formula, symmetry, case, method, remark, E_vac − E_CBM [eV], observed
Rb4CdBr6 (01-12) surface, R-3c, "top layer half a plane of Rb, then Br, from the bulk band edges", HSE06, -, 0.78, -
Ga3AlO6 (01-12) surface, R-3, "top layer 2 O, then GaAl, 2 O and 2 Ga, from the bulk band edges", r²SCAN, -, 4.17, -
6H-perovskite Ba3BiRu2O9 (010) surface, -, "top layer half a plane of Ba2Bi2, then O, from the bulk band edges", r²SCAN, -, 2.34, -
MgBeSe2 (102) surface, I-42d, "top layer Se, then Mg2Be2Se2, from the bulk band edges", r²SCAN, -, 3.05, -
Mg6HfS8 (210) surface, Fm-3m, "top layer Mg2HfS4, then Mg4S4, from the bulk band edges", HSE06, -, 3.09, -
Cd2GeP4 (101) surface, Pnma, "top layer 2 Cd, then P, from the bulk band edges", r²SCAN, -, 3.89, -
Tl2MnF5·H2O, Cmcm, "(110) surface, ending in half a plane of Tl over O, from the bulk band edges", HSE06, -, 3.42, -
potassium perrhenate (KReO4), I4_1/a, "(101) face, top layer K, then O, from the bulk band edges", r²SCAN, -, 2.38, -
Tl4Nb2S11, P-1, "(110) surface, ending in TlS3 over Tl, from the bulk band edges", r2SCAN+rVV10, -, 3.75, -
Ga2AlN3 (132) surface, Imm2, "top layer Ga2AlN3, then Ga2AlN3, from the bulk band edges", HSE06, -, 2.86, -
MgGa2SnAs4 (101) surface, I-42m, "top layer As, then Ga, As and Mg, from the bulk band edges", r2SCAN+rVV10, -, 4.54, -
Cd2GeAs4 (101) surface, Pnma, "top layer 2 Cd, then As, from the bulk band edges", HSE06, -, 3.91, -
Ba3CaPdO6 (11-20) surface, R-3c, "top layer 2 Ba, then 2 O, from the bulk band edges", HSE06, -, 0.67, -
Na2Te, Fm-3m, "(111) surface, ending in Na over Te, from the bulk band edges", r2SCAN+rVV10, -, 1.65, -
BaLu2O4 (100) surface, Pnma, "top layer half a plane of Ba, then O, from the bulk band edges", r²SCAN, -, -0.56, -
CsNiI3 (10-10) surface, P6_3/mmc, "top layer Cs, then I, from the bulk band edges", r2SCAN+U+rVV10, -, 3.35, -
zinc tin phosphide (ZnSnP2), P-4m2, "(100) face, top layer half a plane of SnP, then ZnP, from the bulk band edges", HSE06, -, 4.14, "ZnSnP2 (chalcopyrite, I-42d): electron affinity 4.25 eV"
aluminum tetraoxycarbide (Al4CO4), Cmc2_1, "(010) face, top layer O (out of CO), then C (out of CO) and 2 Al, from the bulk band edges", r²SCAN, -, 3.14, -
DyAl3Cl12 (10-12) surface, P3_112, "top layer Cl, then 2 Cl, from the bulk band edges", HSE06, 4f levels left out, 3.32, -
LiSrSb, Pnma, "(101) surface, ending in Li over Sb, from the bulk band edges", r2SCAN+rVV10, -, 2.75, -
In4Sn3O12 (10-4) surface, P1, "top layer 3 O, then O, from the bulk band edges", HSE06, -, 5.27, -
rhombohedral LAO (10-14) surface, R-3c, "top layer O, then LaAlO, from the bulk band edges", HSE06, -, 2.19, -
hexagonal gallium(III) sulfide (11-20) surface, P6_1, "top layer Ga5S9, then Ga, from the bulk band edges", r²SCAN, -, 4.26, -
SrZnNiF6 (10-11) surface, P-31c, "top layer F, then F and Zn, from the bulk band edges", HSE06, -, 1.79, -
magnesium ferrite (MgFe2O4), Imma, "(001) face, top layer half a plane of Fe2O4, then Fe, from the bulk band edges", r2SCAN+U, -, 5.97, -
magnesium niobate (MgNb2O6), Pbcn, "(100) face, top layer half a plane of Mg, then O, from the bulk band edges", r²SCAN, -, 1.40, -
La2AgF8, C2/m, "(110) surface, ending in F over Ag, from the bulk band edges", r²SCAN, -, 5.95, -
2H-cuprous ferrite (10-10) surface, -, "top layer CuO2, then 2 Fe, from the bulk band edges", HSE06, -, 4.09, -
LuAlO3, Pnma, "(100) surface, ending in 2 O over Lu, from the bulk band edges", HSE06, -, 0.04, -
lanthanum diphosphide (LaP2), Cc, "(010) face, top layer P, then La, from the bulk band edges", r²SCAN, -, 2.99, -
Pr2Ti2O5S2 (001) surface, I4/mmm, "top layer S, then Pr, from the bulk band edges", r²SCAN, 4f levels left out, 5.12, -
MgNbF6 (100) surface, C2/m, "top layer half a plane of F, then 2 F and MgNb, from the bulk band edges", r²SCAN, -, 4.53, -